Relaxed structures from a DFT study of Ru substituting for Al at the coincidence interface of RhAl(110) with O-terminated α-quartz SiO2(0001)

They can include metastable forms and reference structures, such as a clean host or a free molecule. Learned potentials proposed many of the starting structures, and made any amorphous part.

A periodic cell (Al60O72Rh61RuSi30), relaxed in r2SCAN with the first 38 atoms held:
224
Lattice="0 8.4245 0 -14.8926 0 0 0.5693 0.2004 23.4122" pbc="T T T"
Al -10.177 3.389 0.026
Al -4.3 7.672 0.021
Rh -2.67 1.131 0.125
Al -13.15 7.569 0.123
Rh -14.691 1.071 0.217
Rh -8.863 1.084 0.192
Rh -11.723 1.167 0.22
Rh -5.828 1.233 0.186
Rh -11.788 5.259 0.218
Rh -14.634 5.407 0.199
Rh -8.808 5.444 0.193
Rh -5.75 5.397 0.224
Rh -2.781 5.425 0.198
Si -7.641 7.001 20.704
Si -2.621 7.114 20.727
Si -10.2 2.523 20.787
Si -0.187 2.791 20.788
Si -5.125 2.963 20.756
Si -12.622 6.789 20.821
O -1.437 8.027 21.31
O -3.936 3.695 21.536
O -11.61 2.44 21.59
O -14.025 6.661 21.62
O -8.972 6.839 21.62
O -6.437 7.47 21.654
O -1.427 2.673 21.831
O -6.325 2.757 21.832
O -9.073 2.814 21.922
O -14.063 3.468 21.922
O -3.625 6.866 21.979
O -11.574 7.216 22.04
Al -0.347 7.653 22.608
Al -12.498 3.417 22.828
Al -9.851 7.687 22.899
Al -3.614 3.521 23.243
Al -6.742 3.625 23.315
Al -0.682 3.595 23.274
Al -6.664 7.776 23.361
Al -1.283 1.24 2.148
Al -7.274 1.263 2.133
Al -4.249 1.271 2.085
Rh -2.761 3.341 2.115
Rh -14.69 3.364 2.134
Al -7.249 5.486 2.129
Al -1.292 5.473 2.121
Al -13.204 1.262 2.175
Al -10.226 1.252 2.173
Rh -11.709 3.348 2.187
Rh -8.716 3.378 2.155
Rh -5.749 3.373 2.155
Al -13.199 5.451 2.198
Al -10.231 5.48 2.168
Al -4.256 5.471 2.156
Rh -14.7 7.543 2.194
Rh -11.681 7.567 2.183
Rh -8.727 7.583 2.183
Rh -5.751 7.599 2.159
Rh -2.783 7.599 2.166
Rh -5.752 1.273 4.246
Al -13.202 3.363 4.229
Al -10.221 3.375 4.219
Al -7.23 3.38 4.213
Al -4.253 3.368 4.201
Al -1.274 3.366 4.199
Rh -2.768 5.467 4.246
Al -13.194 7.574 4.214
Al -10.198 7.583 4.247
Al -7.247 7.591 4.215
Al -4.248 7.591 4.208
Al -1.292 7.572 4.237
Rh -14.686 1.251 4.266
Rh -11.7 1.265 4.285
Rh -8.726 1.289 4.274
Rh -2.768 1.276 4.256
Rh -14.691 5.471 4.278
Rh -11.702 5.482 4.285
Rh -8.72 5.482 4.273
Rh -5.75 5.495 4.262
Al -4.287 1.27 6.339
Rh -14.673 3.375 6.321
Rh -11.687 3.388 6.336
Rh -8.724 3.394 6.333
Rh -5.766 3.391 6.317
Rh -2.776 3.375 6.307
Rh -14.667 7.573 6.331
Rh -11.697 7.589 6.339
Rh -8.713 7.602 6.342
Rh -5.757 7.596 6.326
Rh -2.776 7.581 6.312
Al -13.168 1.265 6.365
Al -10.199 1.277 6.393
Al -7.235 1.274 6.379
Al -1.272 1.295 6.405
Al -13.192 5.479 6.395
Al -10.204 5.488 6.388
Al -7.233 5.499 6.39
Al -4.253 5.486 6.367
Al -1.281 5.45 6.401
Rh -14.569 1.204 8.425
Rh -2.844 1.208 8.36
Rh -11.661 1.291 8.435
Rh -5.771 1.27 8.444
Al -13.188 3.37 8.416
Al -7.26 3.387 8.426
Al -4.316 3.369 8.369
Rh -8.711 5.516 8.441
Rh -2.771 5.477 8.403
Al -10.214 7.6 8.431
Al -1.227 7.59 8.416
Rh -8.712 1.275 8.453
Al -10.198 3.389 8.468
Rh -14.669 5.473 8.475
Rh -11.686 5.479 8.46
Rh -5.753 5.509 8.464
Al -13.155 7.562 8.485
Al -7.215 7.613 8.513
Al -4.331 7.568 8.453
Ru -1.241 3.292 8.663
Rh -11.726 3.311 10.402
Rh -5.822 3.327 10.407
Rh -8.718 3.358 10.39
Rh -3.053 3.534 10.361
Rh -8.77 7.546 10.404
Rh -11.684 7.58 10.402
Rh -2.71 7.575 10.352
Rh -1.353 1.475 10.485
Rh -14.501 3.472 10.484
Rh 0.173 7.54 10.487
Rh -5.704 7.629 10.56
Al -10.229 1.348 10.702
Al -4.122 1.266 10.728
Al -7.254 5.583 10.671
Al -13.233 1.216 10.762
Al -1.328 5.387 10.768
Al -10.159 5.473 10.798
Al -13.145 5.587 10.776
Al -7.192 1.288 10.923
Al -4.261 5.618 11.01
O -9.837 0.309 12.116
O -12.662 4.511 12.164
O -7.05 4.651 12.189
O -13.329 1.49 12.486
O -10.386 5.649 12.539
O -4.061 1.422 12.571
O -7.586 1.452 12.648
Al -1.788 7.405 12.571
Al -3.975 3.274 12.667
O -1.411 5.601 12.675
O -4.581 5.153 12.795
O -5.481 7.638 12.801
O -0.233 8.042 12.951
Si -8.762 0.579 13.325
Si -11.505 4.792 13.31
Si -6.061 4.81 13.445
Si -4.498 0.186 13.539
Si -13.964 0.546 13.606
O -2.568 3.372 13.641
O -10.789 3.463 13.902
O -8.161 7.626 13.925
O -5.458 3.318 13.99
Si -1.605 4.583 13.956
O -2.995 7.802 13.993
O -12.783 8.041 14.22
O -0.206 3.976 14.482
O -9.55 1.273 14.56
O -12.237 5.499 14.568
O -6.817 5.489 14.687
O 0.246 1.365 14.823
O -4.919 0.928 14.922
Si -10.297 2.568 15.148
O -2.236 5.537 15.111
Si -7.732 6.757 15.198
Si -12.673 6.857 15.306
Si -5.349 2.413 15.392
Si -0.171 2.737 15.535
Si -2.776 6.99 15.484
O -11.601 2.191 16.029
O -6.796 2.407 16.042
O -9.084 6.341 15.99
O -14.119 6.708 16.02
O -4.218 6.928 16.141
O -1.621 2.557 16.218
O -9.255 3.3 16.162
O -4.228 3.07 16.344
O -6.788 7.536 16.257
O -11.575 7.191 16.435
O -1.66 7.706 16.393
O -14.003 3.112 16.68
Si -7.923 3.016 17.03
Si -10.115 6.972 17.073
Si -0.275 7.229 17.125
Si -5.447 7.333 17.128
Si -12.52 2.804 17.202
Si -2.843 2.925 17.191
O -9.626 8.417 17.592
O -7.413 4.408 17.65
O -11.938 4.191 17.778
O -5.137 0.309 17.864
O 0.29 8.503 17.941
O -2.538 4.308 17.971
O -0.542 6.009 18.141
O -8.127 1.981 18.248
O -5.568 6.14 18.197
O -2.984 1.742 18.273
O -12.587 1.734 18.406
O -10.203 6.015 18.38
Si -8.867 0.68 18.836
Si -6.469 4.965 18.838
Si -4.045 0.753 18.98
Si -11.114 4.842 18.998
Si -1.427 4.941 18.964
Si -13.611 0.686 19.062
O -5.547 3.785 19.42
O -0.459 3.774 19.544
O -3.298 7.838 19.456
O -7.83 8.067 19.492
O -10.198 3.736 19.714
O -12.713 7.943 19.714
O -9.901 1.143 19.999
O -7.359 5.554 20.039
O -12.145 5.427 20.115
O 0.428 1.422 20.222
O -4.722 1.477 20.236
O -2.114 5.669 20.213

A periodic cell (Al60O72Rh61RuSi30), relaxed in r2SCAN with the first 38 atoms held:
224
Lattice="0 8.4245 0 -14.8926 0 0 0.5693 0.2004 23.4122" pbc="T T T"
Al -10.177 3.389 0.026
Al -4.3 7.672 0.021
Rh -2.67 1.131 0.125
Al -13.15 7.569 0.123
Rh -14.691 1.071 0.217
Rh -8.863 1.084 0.192
Rh -11.723 1.167 0.22
Rh -5.828 1.233 0.186
Rh -11.788 5.259 0.218
Rh -14.634 5.407 0.199
Rh -8.808 5.444 0.193
Rh -5.75 5.397 0.224
Rh -2.781 5.425 0.198
Si -7.641 7.001 20.704
Si -2.621 7.114 20.727
Si -10.2 2.523 20.787
Si -0.187 2.791 20.788
Si -5.125 2.963 20.756
Si -12.622 6.789 20.821
O -1.437 8.027 21.31
O -3.936 3.695 21.536
O -11.61 2.44 21.59
O -14.025 6.661 21.62
O -8.972 6.839 21.62
O -6.437 7.47 21.654
O -1.427 2.673 21.831
O -6.325 2.757 21.832
O -9.073 2.814 21.922
O -14.063 3.468 21.922
O -3.625 6.866 21.979
O -11.574 7.216 22.04
Al -0.347 7.653 22.608
Al -12.498 3.417 22.828
Al -9.851 7.687 22.899
Al -3.614 3.521 23.243
Al -6.742 3.625 23.315
Al -0.682 3.595 23.274
Al -6.664 7.776 23.361
Al -1.287 1.245 2.144
Al -7.278 1.265 2.137
Al -4.256 1.274 2.082
Rh -2.769 3.345 2.111
Rh -14.689 3.37 2.13
Al -7.254 5.489 2.131
Al -1.296 5.476 2.117
Al -13.201 1.266 2.168
Al -10.227 1.255 2.176
Rh -11.706 3.352 2.188
Rh -8.719 3.38 2.161
Rh -5.759 3.377 2.158
Al -13.199 5.455 2.196
Al -10.231 5.484 2.17
Al -4.262 5.473 2.155
Rh -14.702 7.545 2.191
Rh -11.684 7.571 2.187
Rh -8.731 7.586 2.188
Rh -5.756 7.601 2.163
Rh -2.789 7.601 2.165
Rh -14.683 1.261 4.25
Rh -2.782 1.285 4.245
Al -13.198 3.37 4.222
Al -10.226 3.379 4.229
Al -7.234 3.384 4.229
Al -4.268 3.373 4.196
Al -1.279 3.372 4.18
Rh -2.777 5.47 4.244
Al -13.197 7.579 4.217
Al -7.256 7.595 4.223
Al -4.258 7.596 4.21
Al -1.298 7.579 4.221
Rh -11.707 1.27 4.29
Rh -8.734 1.293 4.282
Rh -5.757 1.277 4.255
Rh -14.695 5.477 4.276
Rh -11.705 5.486 4.287
Rh -8.726 5.485 4.281
Rh -5.758 5.498 4.27
Al -10.205 7.588 4.256
Al -1.27 1.266 6.317
Rh -14.685 3.38 6.312
Rh -11.706 3.389 6.346
Rh -8.735 3.4 6.347
Rh -5.756 3.391 6.342
Rh -2.779 3.379 6.296
Rh -14.681 7.587 6.326
Rh -11.713 7.597 6.348
Rh -5.768 7.604 6.335
Rh -2.782 7.592 6.303
Al -13.194 1.27 6.383
Al -10.216 1.282 6.402
Al -7.246 1.283 6.381
Al -4.281 1.275 6.36
Al -13.196 5.488 6.389
Al -10.219 5.492 6.397
Al -7.242 5.5 6.398
Al -4.266 5.491 6.371
Al -1.294 5.488 6.371
Rh -8.727 7.605 6.354
Rh -2.736 1.242 8.359
Rh -11.707 1.292 8.443
Rh -8.729 1.282 8.448
Rh 0.204 1.258 8.411
Al -13.211 3.379 8.434
Al -7.262 3.393 8.438
Al -4.267 3.364 8.42
Al -1.279 3.375 8.374
Rh -14.678 5.494 8.437
Rh -2.783 5.502 8.396
Al -4.321 7.609 8.434
Al -1.241 7.586 8.443
Rh -5.768 1.266 8.467
Al -10.218 3.392 8.493
Rh -11.712 5.482 8.463
Rh -8.729 5.518 8.454
Rh -5.761 5.512 8.476
Al -13.213 7.598 8.478
Al -10.24 7.605 8.451
Al -7.23 7.617 8.521
Rh 0.118 3.373 10.34
Rh -2.784 3.51 10.348
Rh -11.773 3.293 10.408
Rh -8.701 3.34 10.405
Rh -5.733 3.355 10.386
Rh -2.766 7.462 10.382
Rh -11.75 7.565 10.396
Rh -8.777 7.557 10.41
Rh 0.17 7.504 10.495
Ru -4.053 1.273 10.613
Rh -5.694 7.613 10.554
Al -13.299 1.253 10.738
Al -10.246 1.328 10.704
Rh -1.479 1.28 10.681
Al -7.273 5.583 10.678
Al -1.278 5.423 10.834
Al -13.222 5.457 10.764
Al -10.185 5.479 10.759
Al -4.279 5.518 10.882
Al -7.101 1.292 10.958
O -9.812 0.328 12.127
O -12.642 4.501 12.183
O -7.143 4.669 12.212
O -13.337 1.474 12.468
O -10.372 5.671 12.5
Al -1.741 7.486 12.59
O -7.542 1.447 12.669
O -4.038 1.393 12.666
Al -4.039 3.187 12.651
O -4.619 5.034 12.661
O -1.41 5.668 12.701
O -5.462 7.553 12.813
O -0.182 8.007 13.073
Si -8.739 0.591 13.336
Si -11.477 4.817 13.297
Si -6.086 4.785 13.412
O -2.548 3.386 13.482
Si -4.513 0.132 13.554
Si -13.92 0.562 13.639
O -10.741 3.502 13.901
Si -1.628 4.594 13.924
O -8.15 7.633 13.938
O -5.475 3.299 13.989
O -2.994 7.778 14
O -12.714 8.098 14.265
O -0.232 4.002 14.472
O -9.531 1.297 14.563
O -12.2 5.535 14.553
O -6.776 5.496 14.679
O 0.302 1.413 14.84
O -4.971 0.883 14.929
Si -10.289 2.589 15.148
O -2.326 5.47 15.103
Si -7.713 6.749 15.197
Si -12.634 6.879 15.314
Si -5.369 2.381 15.389
Si -0.165 2.774 15.533
Si -2.781 6.953 15.48
O -11.614 2.224 16.004
O -6.81 2.4 16.049
O -9.066 6.325 15.988
O -14.083 6.712 16.019
O -1.626 2.564 16.188
O -9.262 3.306 16.188
O -4.213 6.934 16.159
O -4.228 3.039 16.319
O -6.786 7.523 16.274
O -1.638 7.656 16.36
O -11.549 7.182 16.462
O -14.011 3.171 16.685
Si -7.923 3.02 17.043
Si -10.084 6.963 17.081
Si -0.257 7.208 17.116
Si -5.444 7.334 17.142
Si -12.527 2.823 17.191
Si -2.845 2.917 17.174
O -7.4 4.414 17.648
O -9.595 8.414 17.588
O -11.926 4.194 17.783
O -5.143 0.315 17.873
O 0.275 8.486 17.948
O -2.544 4.297 17.963
O -0.532 5.982 18.122
O -5.557 6.144 18.216
O -2.977 1.732 18.257
O -8.12 1.994 18.269
O -12.604 1.728 18.375
O -10.174 6.011 18.392
Si -8.859 0.684 18.841
Si -6.465 4.968 18.843
Si -4.04 0.755 18.979
Si -11.101 4.846 19.001
Si -1.431 4.933 18.954
Si -13.616 0.682 19.054
O -5.546 3.783 19.42
O -0.467 3.769 19.543
O -3.296 7.84 19.456
O -7.823 8.073 19.498
O -10.192 3.737 19.719
O -12.714 7.946 19.714
O -9.905 1.142 19.997
O -7.361 5.553 20.041
O -12.137 5.431 20.114
O 0.432 1.425 20.218
O -4.71 1.481 20.237
O -2.115 5.673 20.199

A periodic cell (Al60O72Rh61RuSi30), relaxed in r2SCAN with the first 38 atoms held:
224
Lattice="0 8.4245 0 -14.8926 0 0 0.5693 0.2004 23.4122" pbc="T T T"
Al -10.177 3.389 0.026
Al -4.3 7.672 0.021
Rh -2.67 1.131 0.125
Al -13.15 7.569 0.123
Rh -14.691 1.071 0.217
Rh -8.863 1.084 0.192
Rh -11.723 1.167 0.22
Rh -5.828 1.233 0.186
Rh -11.788 5.259 0.218
Rh -14.634 5.407 0.199
Rh -8.808 5.444 0.193
Rh -5.75 5.397 0.224
Rh -2.781 5.425 0.198
Si -7.641 7.001 20.704
Si -2.621 7.114 20.727
Si -10.2 2.523 20.787
Si -0.187 2.791 20.788
Si -5.125 2.963 20.756
Si -12.622 6.789 20.821
O -1.437 8.027 21.31
O -3.936 3.695 21.536
O -11.61 2.44 21.59
O -14.025 6.661 21.62
O -8.972 6.839 21.62
O -6.437 7.47 21.654
O -1.427 2.673 21.831
O -6.325 2.757 21.832
O -9.073 2.814 21.922
O -14.063 3.468 21.922
O -3.625 6.866 21.979
O -11.574 7.216 22.04
Al -0.347 7.653 22.608
Al -12.498 3.417 22.828
Al -9.851 7.687 22.899
Al -3.614 3.521 23.243
Al -6.742 3.625 23.315
Al -0.682 3.595 23.274
Al -6.664 7.776 23.361
Al -7.283 1.266 2.134
Al -4.258 1.278 2.081
Al -1.289 1.252 2.142
Rh -14.694 3.375 2.129
Rh -2.771 3.35 2.11
Al -7.256 5.492 2.131
Al -1.298 5.484 2.117
Al -13.205 1.27 2.169
Al -10.226 1.256 2.174
Rh -11.709 3.354 2.183
Rh -8.722 3.382 2.158
Rh -5.763 3.379 2.154
Al -13.202 5.461 2.196
Al -10.234 5.487 2.17
Al -4.265 5.479 2.154
Rh -14.706 7.553 2.187
Rh -11.686 7.574 2.187
Rh -8.735 7.586 2.187
Rh -5.76 7.605 2.161
Rh -2.792 7.607 2.163
Rh -14.693 1.272 4.247
Rh -5.768 1.281 4.247
Rh -2.787 1.295 4.241
Al -13.204 3.379 4.213
Al -10.226 3.382 4.223
Al -7.243 3.387 4.224
Al -4.274 3.382 4.189
Al -1.287 3.386 4.186
Rh -2.782 5.485 4.236
Al -13.204 7.587 4.217
Al -7.261 7.596 4.223
Al -4.264 7.602 4.209
Al -1.301 7.589 4.222
Rh -11.706 1.275 4.281
Rh -8.737 1.292 4.282
Rh -14.701 5.493 4.268
Rh -11.711 5.489 4.286
Rh -8.732 5.487 4.279
Rh -5.764 5.502 4.264
Al -10.21 7.589 4.259
Al -13.173 1.282 6.341
Al -4.311 1.283 6.329
Al -1.295 1.266 6.34
Rh -14.685 3.411 6.288
Rh -11.703 3.397 6.335
Rh -8.742 3.395 6.346
Rh -5.775 3.398 6.329
Rh -2.802 3.409 6.283
Rh -14.689 7.604 6.326
Rh -11.718 7.596 6.349
Rh -5.777 7.601 6.334
Rh -2.787 7.599 6.302
Al -10.218 1.279 6.404
Al -7.251 1.279 6.391
Al -13.211 5.503 6.393
Al -10.222 5.494 6.397
Al -7.253 5.499 6.395
Al -4.271 5.502 6.366
Al -1.297 5.523 6.388
Rh -8.731 7.603 6.358
Rh -2.844 1.314 8.298
Rh -14.63 1.353 8.329
Al -1.306 3.394 8.337
Rh -11.707 1.281 8.436
Al -13.183 3.418 8.419
Al -7.271 3.387 8.439
Al -4.32 3.408 8.417
Rh -2.795 5.508 8.408
Al -4.288 7.606 8.429
Rh -8.733 1.269 8.463
Rh -5.773 1.265 8.456
Al -10.229 3.386 8.486
Rh -11.716 5.486 8.465
Rh -8.733 5.509 8.453
Rh -5.767 5.512 8.47
Rh 0.199 5.506 8.455
Al -13.287 7.612 8.51
Al -10.255 7.603 8.455
Al -7.228 7.613 8.53
Ru -1.246 7.7 8.608
Rh 0.091 3.339 10.298
Rh -2.814 3.354 10.318
Rh -11.777 3.245 10.411
Rh -8.73 3.322 10.401
Rh -5.781 3.277 10.411
Rh -11.791 7.536 10.399
Rh -8.796 7.522 10.411
Rh -1.318 1.064 10.463
Rh -2.833 7.376 10.47
Rh -5.684 7.564 10.56
Al -13.366 1.212 10.731
Al -4.098 1.207 10.694
Al -10.271 1.28 10.699
Al -7.277 5.551 10.674
Rh 0.163 7.303 10.671
Al -13.209 5.347 10.781
Al -10.199 5.443 10.767
Al -7.191 1.22 10.905
Al -1.384 5.296 10.892
Al -4.3 5.395 10.869
O -9.845 0.289 12.131
O -12.629 4.419 12.21
O -7.092 4.609 12.19
O -13.359 1.402 12.462
O -4.049 1.394 12.543
O -10.381 5.64 12.507
O -7.574 1.419 12.626
Al -1.723 7.408 12.626
Al -3.943 3.226 12.651
O -4.595 5.04 12.691
O -1.465 5.577 12.75
O -5.435 7.594 12.797
O -0.118 7.857 13.09
Si -8.752 0.559 13.322
Si -11.473 4.78 13.315
Si -6.063 4.753 13.415
Si -4.467 0.159 13.531
Si -13.916 0.496 13.648
O -2.587 3.337 13.691
O -10.729 3.477 13.927
O -8.145 7.605 13.916
O -5.455 3.282 13.989
Si -1.636 4.556 14.02
O -2.96 7.798 14.017
O -12.684 8.096 14.305
O -0.221 3.968 14.519
O -9.514 1.265 14.565
O -12.204 5.516 14.557
O -6.772 5.481 14.662
O 0.248 1.354 14.811
O -4.899 0.909 14.907
Si -10.258 2.56 15.161
O -2.272 5.504 15.175
Si -7.699 6.737 15.184
Si -12.622 6.856 15.332
Si -5.328 2.39 15.393
Si -2.757 6.986 15.512
Si -0.155 2.714 15.551
O -11.564 2.185 16.041
O -9.045 6.322 15.993
O -14.077 6.702 16.031
O -6.767 2.38 16.06
O -9.219 3.289 16.177
O -4.194 6.953 16.173
O -6.764 7.526 16.245
O -1.595 2.526 16.252
O -4.205 3.049 16.341
O -1.62 7.7 16.392
O -11.537 7.147 16.481
O -13.972 3.091 16.679
Si -7.889 3.006 17.042
Si -10.064 6.954 17.088
Si -0.239 7.224 17.129
Si -5.439 7.343 17.14
Si -12.487 2.803 17.207
Si -2.829 2.915 17.203
O -7.38 4.407 17.643
O -9.587 8.411 17.588
O -11.912 4.199 17.771
O -5.145 0.324 17.873
O 0.32 8.505 17.938
O -2.526 4.306 17.97
O -0.522 6.008 18.146
O -5.56 6.154 18.213
O -2.981 1.745 18.296
O -8.104 1.988 18.271
O -12.562 1.743 18.422
O -10.149 6.005 18.402
Si -8.853 0.684 18.841
Si -6.457 4.971 18.843
Si -4.049 0.755 18.99
Si -11.094 4.848 18.998
Si -1.418 4.943 18.963
Si -13.594 0.694 19.066
O -5.536 3.788 19.42
O -0.454 3.776 19.545
O -3.304 7.836 19.458
O -7.819 8.071 19.497
O -10.192 3.735 19.719
O -12.703 7.95 19.723
O -9.898 1.143 19.997
O -7.357 5.552 20.039
O -12.136 5.434 20.106
O 0.432 1.424 20.219
O -4.726 1.473 20.249
O -2.11 5.672 20.209

A periodic cell (Al60O72Rh61RuSi30), relaxed in r2SCAN with the first 38 atoms held:
224
Lattice="0 8.4245 0 -14.8926 0 0 0.5693 0.2004 23.4122" pbc="T T T"
Al -10.177 3.389 0.026
Al -4.3 7.672 0.021
Rh -2.67 1.131 0.125
Al -13.15 7.569 0.123
Rh -14.691 1.071 0.217
Rh -8.863 1.084 0.192
Rh -11.723 1.167 0.22
Rh -5.828 1.233 0.186
Rh -11.788 5.259 0.218
Rh -14.634 5.407 0.199
Rh -8.808 5.444 0.193
Rh -5.75 5.397 0.224
Rh -2.781 5.425 0.198
Si -7.641 7.001 20.704
Si -2.621 7.114 20.727
Si -10.2 2.523 20.787
Si -0.187 2.791 20.788
Si -5.125 2.963 20.756
Si -12.622 6.789 20.821
O -1.437 8.027 21.31
O -3.936 3.695 21.536
O -11.61 2.44 21.59
O -14.025 6.661 21.62
O -8.972 6.839 21.62
O -6.437 7.47 21.654
O -1.427 2.673 21.831
O -6.325 2.757 21.832
O -9.073 2.814 21.922
O -14.063 3.468 21.922
O -3.625 6.866 21.979
O -11.574 7.216 22.04
Al -0.347 7.653 22.608
Al -12.498 3.417 22.828
Al -9.851 7.687 22.899
Al -3.614 3.521 23.243
Al -6.742 3.625 23.315
Al -0.682 3.595 23.274
Al -6.664 7.776 23.361
Al -1.289 1.244 2.146
Al -7.279 1.265 2.136
Al -4.257 1.273 2.084
Rh -2.772 3.343 2.114
Rh -14.694 3.368 2.13
Al -7.255 5.488 2.129
Al -1.298 5.475 2.117
Al -13.206 1.264 2.171
Al -10.228 1.253 2.175
Rh -11.709 3.35 2.185
Rh -8.72 3.379 2.16
Rh -5.76 3.375 2.157
Al -13.202 5.453 2.195
Al -10.233 5.482 2.167
Al -4.264 5.472 2.155
Rh -14.707 7.545 2.19
Rh -11.684 7.569 2.184
Rh -8.732 7.585 2.185
Rh -5.759 7.601 2.162
Rh -2.793 7.6 2.168
Al -13.205 3.365 4.217
Al -10.227 3.376 4.225
Al -7.237 3.381 4.229
Al -4.273 3.371 4.197
Al -1.286 3.368 4.186
Rh -2.781 5.47 4.247
Al -13.202 7.579 4.21
Al -10.204 7.587 4.25
Al -7.26 7.594 4.221
Al -4.264 7.596 4.21
Al -1.304 7.578 4.225
Rh -14.694 1.258 4.256
Rh -11.709 1.267 4.286
Rh -8.735 1.291 4.28
Rh -5.761 1.277 4.255
Rh -2.786 1.281 4.255
Rh -14.702 5.474 4.274
Rh -11.707 5.484 4.281
Rh -8.73 5.483 4.278
Rh -5.763 5.497 4.265
Rh -14.692 3.375 6.307
Rh -11.707 3.384 6.335
Rh -8.739 3.394 6.347
Rh -5.767 3.39 6.339
Rh -2.79 3.379 6.305
Rh -14.688 7.585 6.318
Rh -11.711 7.596 6.335
Rh -5.776 7.603 6.331
Rh -2.793 7.591 6.316
Al -13.196 1.268 6.371
Al -10.215 1.279 6.401
Al -7.249 1.28 6.39
Al -4.288 1.276 6.366
Al -1.294 1.266 6.365
Al -13.194 5.483 6.367
Al -10.22 5.488 6.394
Al -7.25 5.497 6.395
Al -4.282 5.488 6.356
Al -1.301 5.484 6.381
Rh -8.729 7.604 6.354
Rh -14.665 1.262 8.415
Rh -11.7 1.288 8.44
Rh -2.806 1.259 8.402
Al -13.197 3.375 8.416
Al -7.267 3.389 8.448
Al -4.293 3.383 8.43
Al -1.294 3.374 8.372
Rh -14.67 5.483 8.428
Rh -11.718 5.477 8.447
Rh -2.813 5.497 8.41
Al -13.196 7.593 8.44
Al -4.342 7.597 8.432
Al -1.259 7.59 8.416
Rh -8.734 1.276 8.462
Rh -5.773 1.274 8.455
Al -10.226 3.391 8.489
Rh -8.731 5.515 8.451
Rh -5.764 5.508 8.464
Al -10.244 7.597 8.45
Al -7.235 7.616 8.528
Rh 0.146 3.354 10.32
Rh -2.792 7.549 10.337
Rh -11.785 3.293 10.411
Rh -8.728 3.346 10.404
Rh -5.758 3.315 10.416
Rh -2.815 3.421 10.364
Rh -11.766 7.547 10.388
Rh -8.798 7.541 10.414
Rh 0.209 7.536 10.416
Rh -1.316 1.253 10.641
Rh -5.712 7.599 10.552
Al -4.127 1.25 10.701
Al -10.274 1.32 10.706
Ru -1.302 5.427 10.674
Al -7.268 5.575 10.663
Al -13.304 1.259 10.799
Al -13.285 5.449 10.81
Al -10.206 5.469 10.771
Al -7.19 1.268 10.918
Al -4.213 5.533 10.893
O -9.839 0.312 12.123
O -12.644 4.492 12.195
O -7.061 4.644 12.179
O -13.305 1.45 12.527
O -4.08 1.397 12.546
O -10.377 5.659 12.513
O -7.578 1.447 12.642
Al -1.708 7.405 12.554
Al -3.978 3.225 12.669
O -4.561 5.065 12.68
O -1.388 5.646 12.774
O -5.459 7.586 12.792
O -0.243 8.062 13.138
Si -8.758 0.58 13.327
Si -11.476 4.796 13.31
Si -6.039 4.802 13.406
Si -4.486 0.149 13.526
O -2.528 3.34 13.569
Si -13.926 0.545 13.685
O -10.732 3.475 13.891
O -8.152 7.625 13.918
O -5.434 3.318 13.987
Si -1.608 4.57 13.967
O -2.993 7.772 13.968
O -12.729 8.037 14.266
O -0.21 3.984 14.519
O -9.541 1.271 14.567
O -12.191 5.489 14.583
O -6.762 5.505 14.656
O -4.918 0.917 14.895
O -14.527 1.406 14.917
Si -10.286 2.573 15.148
O -2.319 5.463 15.133
Si -7.701 6.754 15.183
Si -12.632 6.839 15.332
Si -5.339 2.397 15.385
Si -2.767 6.961 15.461
Si -0.14 2.764 15.584
O -11.609 2.224 16.014
O -6.787 2.401 16.033
O -9.044 6.327 15.99
O -14.074 6.678 16.05
O -4.198 6.956 16.148
O -1.604 2.547 16.23
O -9.245 3.292 16.173
O -6.767 7.539 16.245
O -4.213 3.046 16.334
O -1.622 7.671 16.34
O -11.536 7.164 16.465
O -14 3.184 16.739
Si -7.906 3.013 17.029
Si -10.068 6.961 17.08
Si -0.257 7.215 17.117
Si -5.434 7.341 17.127
Si -12.508 2.827 17.21
Si -2.834 2.916 17.194
O -7.391 4.408 17.639
O -9.587 8.416 17.581
O -11.892 4.197 17.785
O -5.142 0.318 17.87
O 0.289 8.498 17.937
O -2.542 4.3 17.978
O -0.551 6.009 18.142
O -5.557 6.145 18.194
O -2.978 1.735 18.279
O -8.104 1.988 18.256
O -12.58 1.731 18.395
O -10.15 6.018 18.4
Si -8.852 0.687 18.835
Si -6.459 4.97 18.834
Si -4.045 0.753 18.983
Si -11.081 4.855 19.007
Si -1.431 4.94 18.965
Si -13.609 0.687 19.053
O -5.541 3.788 19.421
O -0.46 3.778 19.549
O -3.301 7.836 19.458
O -7.822 8.076 19.501
O -10.178 3.746 19.731
O -12.715 7.946 19.716
O -9.9 1.149 19.988
O -7.355 5.558 20.032
O -12.128 5.435 20.113
O 0.431 1.426 20.214
O -4.72 1.477 20.241
O -2.117 5.668 20.216
